Calculations on a (110)-oriented film of Cd2ZnSe3 (about 8 Å thick ({21-30} on the underlying hexagonal axes), with Te for the outermost Se) with HSE12 yield an ionization potential (IP) of 6.44 eV.
With DFT (PBEsol), we obtain for a (100) slab of cesium tetrafluoroarsenate(III) (C2) (11.4 Å film) an ionization potential (IP) of 6.86 eV.
With WC, we obtain for the (010) surface of Ba2SrWO6 (C2/m) (9.0 Å film) an ionization potential (IP) of 4.89 eV.
With r²SCAN+D3(BJ)-ATM, we obtain for a (010) slab of ordered CdS0.6Se0.2Te0.2 (Imm2) (8.5 Å film) an ionization potential (IP) of 5.52 eV.
With DFT (PBEsol), we obtain for a (11-20) slab of MgAuP (P3m1) (8.2 Å film) an ionization potential (IP) of 4.38 eV.
With hybrid DFT (HSE06), we obtain for a (100) slab of ordered Cd0.2Hg0.8S0.4Se0.6 (I-4m2) (4.3 Å film) an ionization potential (IP) of 5.89 eV.
Calculations on a sheet of AlAsSiS with DFT (LDA) (remark: doubtful) yield an ionization potential (IP) of 5.83 eV.
Calculations on a (010) slab of germanium disulfide (Fdd2) (9.4 Å film) with TPSS yield an ionization potential (IP) of 6.31 eV.
Calculations on a (0001) slab of 1T-Li2NiO2 (14.8 Å film) with LDA+U+SOC yield an ionization potential (IP) of 3.58 eV.
With HISS, we obtain for a (100) slab of SrYSe2F (P4/nmm) (6.1 Å film) an ionization potential (IP) of 5.32 eV.
With DFT (LDA), we obtain for the (110) surface of GaAlNAs (P2221) (10.7 Å film) an ionization potential (IP) of 4.98 eV.
Calculations on a (010) slab of Ge3Se2Te (P2_1/m) (4.0 Å film) with hybrid DFT (HSE06) yield an ionization potential (IP) of 5.46 eV.